Simulation summary

DD-PBE0 gives one added water molecule (whole or as two hydroxyls) in amorphous In-Ga-Zn oxide (In:Ga:Zn = 1:1:2) (at a site beside a void where it rests at charge 0 as two hydroxyls, with O bonded to Ga at 1.88 Å, In at 2.18 Å, and O bonded to Zn at 1.99 Å, Ga at 2.06 Å, Zn at 2.09 Å) (remark: a learned potential made the glass; not checked against measurements, and a related check on crystals missed; one site in one model) an energy as two hydroxyls less that as the whole molecule of -0.39 eV.
DD-PBE0 gives an H2O impurity (one molecule, intact or as two OH) in amorphous 1:1:4 In-Ga-Zn oxide (at a site beside a void where it rests at charge 0 as two hydroxyls, with O bonded to Zn at 1.97 Å, Zn at 1.98 Å, Zn at 2.00 Å, and O bonded to Zn at 1.88 Å, Zn at 2.10 Å, Ga at 2.14 Å) (remark: a learned potential made the glass; not checked against measurements, and a related check on crystals missed; one site in one model; includes a lasting rearrangement of the glass) an energy as two hydroxyls less that as the whole molecule of -0.31 eV.